Simulation summary

wurtzite Al0.75Sc0.25N with Mg on 4.17% of the cation sites and Zr on 4.17% of the cation sites, stress-free, one quasi-random Al32Sc12Zr2Mg2N48 cell, uniform polarization reversal through the layered hexagonal structure
functional: r2SCAN meta-GGA
remark: not checked against measurements
switching barrier: 98.2 meV per formula unit
energy of the reversed state relative to the start, with the dopants left in place: 11.7 meV per formula unit
spontaneous polarization (half the charge switched along c): 112.0 μC/cm²

inward diffusion of P at the Pd(111) surface, 1.7 P atoms/nm², from its most stable site on the surface to that up to 2.15 Å deep
functional: RPBE on rescaled rev-vdW-DF2 geometries
remark: not checked against measurements
overall barrier (without zero-point energy): 0.85 eV

TiSi (titanium monosilicide) (space group Pnma), vacancy-mediated Mg diffusion, on the Si site, paired with a V_Si, axes b < c < a
functional: r2SCAN meta-GGA
remark: not checked against measurements; an upper bound; activation energies built on it missed their lab check
migration barrier (along [010]): 2.94 eV
upper bound on the migration barrier (in all three dimensions): 3.13 eV
top of the highest hop in which the guest moves (above the lowest guest-vacancy pair): 2.24 eV

amorphous Ti35Al15N50 with one Ti atom replaced by Sb, site average
functional: r2SCAN meta-GGA
remark: not checked against measurements; a learned potential made the glass; some hops don't start from their lowest state; only 2 sites gave a value; sites were chosen for an easy hop of the host's atom
barrier to hop into a neighbouring Ti vacancy: 0.20 eV

antipolar Pbca ZrO2 co-doped with 3.12% La on the cation sublattice and 1.56% H on the anion sublattice, unstressed, disorder represented by a single Zr31LaO63H quasirandom cell
functional: DFT-LDA
remark: not checked against measurements
energy relative to the polar Pca21 phase: -10.4 meV per formula unit

gaseous Cr(CO)4(PF3), name: tetracarbonyl(trifluorophosphine)chromium
functional: ωB97M-V//ωB97X-D3(BJ)
remark: not checked against measurements; far from the other functionals; a ground state's spin is unsure
adiabatic ionization energy: 7.55 eV

(Li, Al) co-doped layered hexagonal ZnO with 16.7% Li and 16.7% Al on the cation sites, layers held flat, unstressed, disorder represented by a single Zn32Li8Al8O48 quasirandom cell
functional: DFT (PBEsol)
remark: not checked against measurements
lattice constant a: 3.399 Å
lattice constant c: 4.300 Å

Si atom adsorbed on the Ir(100) surface
functional: RPBE//rev-vdW-DF2
remark: the same calculation in rev-vdW-DF2 missed its lab check
formation energy (against SiH4(g) and H2(g)): -2.11 eV

amorphous In-Zn oxide (In:Zn = 1:5), O atom (bonded to 1 In and 3 Zn at 1.95 to 2.29 Å), defect-free, quenched sample 6
functional: r2SCAN with semicore states
remark: such values missed their lab check; a learned potential made the glass
quadrupole coupling C_Q of ¹⁷O: -2.90 MHz

Rh(Me-amd)(CO)2* → Rh(CH3NC(CH3)NCH2)(CO)2* + H* on Rh(111) with 23.5 B nm⁻² preadsorbed, 1.57 nm² cell, Me-amd: N,N'-dimethylacetamidinate
functional: harmonic transition-state theory on optB88-vdW//rev-vdW-DF2
remark: the same calculation in rev-vdW-DF2 missed its lab check on clean surfaces' barriers; the layer has a lower arrangement that the search missed; the surface itself rearranges; the search may have missed a lower arrangement of the layer
log10 of the reaction probability per collision from the gas (300 °C): 0.0

α-cristobalite SiO2(101) surface with 4.9 single silanol groups/nm², reaction O-SiCl3* + OH → O-SiCl2(OH)* + Cl (ligand's substitution by a radical; following O-H* + SiCl4 → O-SiCl3* + HCl; the grafted Si is bonded to one O of the surface), 1.63 nm² surface cell
functional: HSE06-D3(BJ)//r2SCAN+rVV10 with a CCSD(T) cluster correction
remark: not checked against measurements; a barrierless path may exist; a lower path may exist
activation barrier (from the adsorbed state): 0.20 eV
transition-state energy (relative to the separated reactants): 0.17 eV
reverse barrier (from the adsorbed products): 1.50 eV
overall barrier (largest rise from any state to a later one, desorption included): 0.28 eV

TiSi2 (space group Fddd), Os on Ti's site
functional: RPBE on r2SCAN geometries
remark: not checked against measurements
solution energy (against bulk Os and bulk Ti): 0.76 eV

low-k OSG Si-O scission by HF2⁻(aq) with NH4⁺(aq) (cluster model Si(OSiH3)2(CH3)-OSiH3), associative route in 1 M pre-associated etchant with 3 extra explicit solvent waters
functional: ωB97M-V/SMD//B3LYP-D4
remark: this method missed its lab check
log10 of the Eyring rate per bond in s⁻¹ (25 °C, 1 mol/L of preassociated etchant): 1.8

electron-impact ion-pair formation from the gas-phase BBr3–pyridine adduct, giving BBr2(py)⁺ and the Br⁻ anion with the electron scattered, py: pyridine
functional: CCSD(T)//ωB97X-D3(BJ)
remark: not checked against measurements
thermochemical threshold energy at 0 K: 5.81 eV

reaction Ni(dmap)2* → Ni(CH3N(CH3)CH2C(CH3)O)(dmap)* + H* on Al-terminated NiAl(100), dmap: 1-dimethylamino-2-propoxide
functional: r2SCAN+rVV10//rev-vdW-DF2
remark: the same calculation in rev-vdW-DF2 missed its lab check; the barrier may be too low, as DFT didn't follow the whole path
energy of the transition state relative to the gas-phase reactant: -5.03 eV

amorphous Al2O3 surface at a coverage of 7.2 OH per nm², C atom (bonded to 2 H, N and C; one of 8 alike) of intact adsorbed Hf(NEt2)4, surface concentration Γ = 0.45 nm⁻²
functional: r2SCAN ΔSCF on r2SCAN+rVV10 geometries
remark: its lab check passed, but had no case like this; one small patch, and a learned potential made the glass; the surface is metastable, as it has a lower form; at best metastable, as a reacted form is lower
core-level C 1s binding energy (from the vacuum level of the adsorbate-free surface, calibrated to one measured line): 289.82 eV

an adatom of N on free-standing monolayer 1T-HfSe2
functional: HSE06 hybrid DFT
remark: the same atoms are lower as another defect; such sites, shapes and spins missed their lab check
net spin moment (charge +1): 0.0 μB
distance from the N atom to its nearest neighbour, Se (charge +1): 1.90 Å
height of the N atom above the sheet's outer atomic plane (charge +1): 0.26 Å
Bader charge of the N atom (charge +1): -1.15 e
net spin moment (charge 0): 1 μB
distance from the N atom to its nearest neighbour, Se (charge 0): 1.82 Å

In2O3 in the amorphous phase, O atom (bonded to 4 In; 3.59 Å from the defect) at an O vacancy holding two H (charge +2; as one H on metal and a hydroxyl; the missing O was bonded to 4 In; nearest metals In at 2.0 Å, In at 2.3 Å, In at 2.4 Å, In at 2.9 Å and In at 4.0 Å)
functional: r2SCAN meta-GGA
remark: not checked against measurements; a learned potential made the glass; without the cell's charged background, about 0.2 eV higher per unit of positive charge; with the core hole its sign may differ
initial-state O 1s binding-energy shift (relative to its element's mean in the defect-free film): 0.68 eV
initial-state O 1s binding-energy shift (relative to the same atom without the defect): 0.18 eV

C (carbon) (space group Fd-3m), Ni at a substitutional site, defect charge +1, spin magnetic moment 1 μB
functional: HSE06 (partly with r2SCAN force constants) + T-matrix
remark: not checked against measurements; leaves out scattering by the defect's spin or reorientation; rough, as its spin state depends on the k-points; rough, as a distortion around the defect is nearly unstable
lowest resonant phonon-scattering frequency (sharp or broad, from the scattering phase shifts): 2.4 THz

cubic yttrium oxide, substitutional Cu impurity at the Y site, defect charge +2, spin quantum number 1, Y lattice site coordinated to 6 O, ⟨d⟩ = 2.28 Å, point symmetry approx. C1
functional: PBEsol on HSE06 geometries
remark: a lower, rearranged state exists
net spin on all the Cu atoms: 0.05 electrons
net spin on all the O atoms: 1.99 electrons
net spin on all the Y atoms: -0.04 electrons

S diffusion along the Σ5 (001) twist grain boundary in fcc Cu
functional: RPBE
remark: the same calculation in r2SCAN missed its lab check; may depend on the cell's width
migration barrier of the pair of substitutional S and a vacancy on Cu sites (along [310]): 0.55 eV
migration barrier of the S interstitial or interstitialcy (along [310]): 0.37 eV
migration barrier of the S interstitial or interstitialcy (along [-130]): 0.37 eV

the reactant complex of the gas-phase ligand exchange Hf(N(CH3)2)3Cp + Al(CH3)3 → Hf(N(CH3)2)2(CH3)Cp + Al(N(CH3)2)(CH3)2, singlet
functional: ωB97M-V//ωB97X-D3(BJ)
remark: not checked against measurements
enthalpy at 298 K relative to the separated reactants: -101.4 kJ/mol

diamond-cubic Ge (space group Fd-3m), Mn on Ge's site, at the measured lattice, charge -2, spin 5/2, about Td symmetry, nucleus: Ge with 4 Ge at 2.44 to 2.45 Å, 8.0 Å from the atom with the most spin, mean of 12 alike
functional: DD-PBE0 on HSE06 geometries
net spin on the atom (in its Voronoi cell): 0.006 electrons

regular Si-O bond near the interface of SiO2 on relaxed Si0.25Ge0.75(001), 2.1 Å into the amorphous SiO2 from interface 1, total charge 0, reaction: among the atoms of Si-O + H2, a step that breaks Si-O and H-H and forms Si-H and O-H
functional: r2SCAN meta-GGA
remark: one path at one site in one model; not checked against measurements
energy of the initial state relative to the neutral site alone and H2 in the gas: -0.01 eV
energy of the final state relative to the neutral site alone and H2 in the gas: 1.90 eV

hydroxylated β-Ga2O3(010) with 5.8 μ1-OH and 5.8 μ-OH per nm², etch step *Ga + *OH + HF(g) + NH3(g) → *Ga-F + H2O(g) + NH3(g) (HF turning OH into H2O, with NH3 as the proton's relay), 1.37 nm² supercell
functional: HSE06-D3(BJ)//r2SCAN+rVV10
remark: not checked against measurements; a better way to the gas may need less
desorption energy of both gaseous products: 2.03 eV

6-layer stack of BN in Ab Bc Ca Ab Bc Ab stacking, registry given bottom first, anions in caps
functional: r2SCAN+rVV10
remark: not checked against measurements
share of the conduction band minimum on layer 5 from the bottom: 41 %
share of the conduction band minimum on layer 6 from the bottom: 6 %

ZrBr at Al-terminated ZrAl3(110) (D0₂₃ phase)
functional: rev-vdW-DF2
shortest bond from adsorbate Zr to surface Al: 2.77 Å
Zr-Br bond length within the adsorbate: 2.52 Å

the reaction SiHCl3* → SiCl3* + H* on Si-terminated CoSi2(111) precovered with 0.7 iPr-dad per nm², 1.49 nm² cell, iPr-dad: 1,4-diisopropyl-1,4-diazabutadiene
functional: RPBE//rev-vdW-DF2
remark: DFT didn't follow the whole path; the reactant is unbound in this method, so this means little
activation barrier from the adsorbed reactant: 0.78 eV

S3SeZn4 (space group P-43m), Cu interstitial, ordered phase of the alloy
functional: r2SCAN meta-GGA
Bader charge of the Cu atom (defect charge +1): 0.46 e
Bader charge of the Cu atom (defect charge -1): 0.41 e

β-Si3N4(0001) with 6.0 NH2 and 6.0 NH per nm², etch step (*N)2(*NH)SiBr + H2O(g) → (*N)2(*NH)Si(OH) + HBr(g) (H2O replacing Br), 1.50 nm² cell
functional: transition-state theory on r2SCAN+rVV10
remark: this method missed its lab check on barriers; the saddle may be that of another motion
log10 of the rate of crossing the barrier in s⁻¹ (from the gas at 1 Torr, per free site, 25 °C): -13.7
log10 of the rate of crossing the barrier in s⁻¹ (from the gas at 1 Torr, per free site, 250 °C): -6.3
log10 of the rate of crossing the barrier in s⁻¹ (from the gas at 1 Torr, per free site, 600 °C): -2.2
log10 of the rate constant of crossing the barrier in s⁻¹ (from the adsorbed state, 25 °C): -11.2
log10 of the rate constant of crossing the barrier in s⁻¹ (from the adsorbed state, 250 °C): -0.3
log10 of the rate constant of crossing the barrier in s⁻¹ (from the adsorbed state, 600 °C): 5.5

Al (aluminum) (space group Fm-3m), random distribution of F on the Al sublattice, 2.9 defects per 100 lattice sites
functional: DFT (PBEsol)
remark: many defects may have changed form on relaxing
root-mean-square displacement of the atoms from their lattice sites: 0.27 Å
largest principal strain against the perfect crystal at equal volume (in any cell, uncertain by up to 2 points): 0.7 %

amorphous HfO2/amorphous InGa3Zn2O8 heterostructure, O atom (bonded to 2 Ga at 1.81 to 1.88 Å and 1 Zn at 1.93 Å; 3.2 Å from the defect's centre; 5.6 Å into the amorphous InGa3Zn2O8 from the other interface) at an O vacancy with added N (charge -1; 6.2 Å into the amorphous InGa3Zn2O8 from the interface) in a stack
functional: HSE06 hybrid DFT
remark: one small model of the interface; includes a wider rearrangement of the stack
intrinsic-atomic-orbital (IAO) charge of O (ground state): -0.93 e